First-principles data

Q: What does r²SCAN+rVV10 on rev-vdW-DF2 geometries give for an ordered monolayer of the carboxylic acid C13H26O2 (R-COOH → RCOO* + H*, R = dodecyl, H* on a surface anion) on bare tetragonal SrTiO3(001), SrO-ended (remark: this kind of calculation missed its lab check; at one density or more, includes a rearrangement of the surface)?
A: The coverage Γ with the lowest energy per adsorbed molecule (3.3 or 4.95) is 3.30 molecules/nm².